crystal  symmetry  case  theory  remark  conduction band minimum below the vacuum level [eV]  experimental value
Hf2ZrS6  C2/m, monoclinic  nanosheet, 1 layer  HSE06@PBE  -  4.81  -
AlBCO  P3m1, trigonal  nanosheet, 3 layers  rev-vdW-DF2  doubtful  3.20  -
TlAlSSe  R3m  (11-20) surface, 5.5 Å film  DFT-PBE  -  3.30  -
hexagonal cesium cadmium tribromide (10-10) surface  -  6.6 Å film  DFT-r2SCAN  -  2.16  -
LaLuO3  P21/m  (010) surface, 7.5 Å film  DFT-PBEsol  doubtful: the cells may differ in a second way, such as a distortion that only some of them made, so their differences needn't come from the stated change  1.44  -
c-boron nitride (110) surface  -  3.8 Å film  RPBE  -  5.57  BN (cubic, F-43m): electron affinity -0.3 eV
hexagonal-diamond germanium (0001) surface  P6_3/mmc, hexagonal  10.1 Å film, hydrogen-capped  rSCAN  -  4.22  -
InAl2AsSb2 (11-20) surface  P3m1, trigonal  8.7 Å film  DFT-PBE  -  3.97  -
stannic sulfide  -  nanosheet  DFT-PBE  -  5.24  -
zinc blende SiGe (110) surface  F-43m, cubic  7.9 Å film, hydrogen-capped  WC  -  3.23  -
InGa2As3 (100) surface  Imm2, orthorhombic  4.1 Å film  HSEsol  -  3.44  -
GeSiN2O (010) surface  Cc, monoclinic  11.4 Å film  DFT-PBEsol  -  4.32  -
stishovite (silicon(IV) oxide)  P4_2/mnm, tetragonal  (110) slab, 15.0 Å film  DFT-HSE06  -  3.65  SiO2 (amorphous): electron affinity 0.9 eV (300 K, approximate)
baddeleyite-type TaNO (001) surface  -  5.1 Å film  rSCAN  -  4.94  -
BaAgAs  P63/mmc  (11-20) surface, 4.6 Å film  DFT-HSE06  -  2.38  -
SnPtS2Se2  Pm, monoclinic  nanosheet, 2 layers  HSE06@PBE  doubtful  4.28  -
SiCO4  C2221  (110) surface, 4.4 Å film  PBE0@PBE  -  1.29  -
BiSbTe3  -  substitutional Si impurity at the Bi site in a sheet, 12.5% Si  DFT-HSE06  -  4.97  -
TiGeCSi (11-20) surface  P3m1, trigonal  3.6 Å film  DFT-PBE  -  3.21  -
WSSe  P-3m1, trigonal  nanosheet, 2 layers  HSE06@PBE  -  3.10  -
thortveitite (Sc2Si2O7)  C2/m  (110) surface, 15.2 Å film  DFT-PBEsol  -  3.14  -
Bi2Sb2Se3Te3  -  nanosheet  DFT-r2SCAN  doubtful  4.85  -
GaBNP (11-20) surface  R3m, rhombohedral  9.6 Å film  AM05  -  4.15  -
Ta2O5  Cmmm  (010) surface, 19.5 Å film  DFT-PBEsol  -  4.75  Ta2O5 (phase not stated): electron affinity 3.3 eV